Simulation summary

With r²SCAN+rVV10, we obtain for the Ag_i defect in CdTe a net atomic charge of Ag from Bader analysis, defect charge state +1 of 0.18 e.
Calculations on a top Ag atom (originally bonded to 4 Cl) carrying 1 py (py = pyridine) on AgCl (100) surface (1.81 nm² surface cell) with r²SCAN+rVV10 (remark: the whole slab distorted, so it may not be the real surface) yield a Bader charge on Ag of 0.60 e, a combined Bader charge of the ligands of 0.12 e, an outward displacement of the Ag atom of 0.10 Å, a shortest Ag–surface bond length of 2.52 Å and a number of remaining Ag–surface bonds of 1.